Calculated properties

We ran rev-vdW-DF2 on ZrNbSi2As2 in P4mm and found that its density of electronic states g(E) within roughly 0.2 eV on either side of the Fermi level is 0.279 states/eV per atom.

We ran DFT (r2SCAN) on Y2Si in I4/mcm and found that its average volume per atom is 25.8 Å3/atom.

We ran DFT (r2SCAN) on Lu4O9Sr3 in R3, rhombohedral and found that its average electron effective mass is 0.42 m₀.

We ran PBEsol+DMFT on CuF3 (copper trifluoride) in R-3c, rhombohedral ((10-10) biaxial strain, ε = -2.4%) and found that its largest paramagnetic-state d-shell local moment at long times is 1.779 μB and its maximum short-time (τ = 0) d-shell moment is 1.831 μB.

We ran DFT (PBEsol) on AsSb2Se in C2/m, monoclinic and found that its volumetric mass density is 6.695 g/cm3, its average nearest-neighbor distance is 2.892 Å and its mean nearest-neighbour (NN) distance of antimony for a coordination number of 6 is 2.917 Å.

We ran DFT-LDA on Ca3OSi in Imma, orthorhombic and found that its formation energy per atom is -1.83 eV/atom.

When S6W2Zr in C2/m, monoclinic is calculated with r2SCAN+D3(BJ), the min. optical phonon freq. at Γ (imag. as negative) is 58.04 cm^-1.

We ran r2SCAN+D3(BJ) on Ag3CsSe2 in P-3m1, trigonal (remark: doubtful: it includes the strain energy of another functional's geometry) and found that its formation energy per atom is -0.46 eV/atom.

When Ti2InC in R3m is calculated with DFT (r2SCAN), the min. optical phonon freq. at Γ (imag. as negative) is 92.68 cm^-1.

We ran HSE03 on Al3GdSn in I4mm, tetragonal (remark: without LO-TO splitting) and found that its highest phonon wavenumber at q = 0 (without LO–TO splitting) is 342 cm^-1.

We ran HSEsol+SOC on AsSbSnZn in Cc, monoclinic and found that its calculated electronic band gap is 0.21 eV.

We ran PET-OMat-S (machine-learned potential) on FeHf4Ni in P4/mmm, tetragonal and found that its min. optical phonon freq. at Γ (imag. as negative) is 41.81 cm^-1.

When Pt2S3Te in P3m1 (-1.5% biaxial strain in the (0001) plane) is calculated with LDA+SOC, the density of electronic states g(E) within roughly 0.2 eV on either side of the Fermi level is 0.222 states/eV per atom.

When AcLuNa2S4 in P2/m, monoclinic is calculated with DFT (r2SCAN), the min. optical phonon freq. at Γ (imag. as negative) is 53.21 cm^-1.

We ran DD-r2SCANH on MgF2 (magnesium difluoride) in Pa-3, cubic (at a pressure of 8 GPa) and found that its calculated direct band gap is 13.79 eV. In the lab, MgF2 (P42/mnm) at ambient pressure shows a band gap of 12.0 eV.

We ran LAK on NTi4 in Pm-3m, cubic and found that its density of electronic states g(E) within roughly 0.2 eV on either side of the Fermi level is 0.977 states/eV per atom.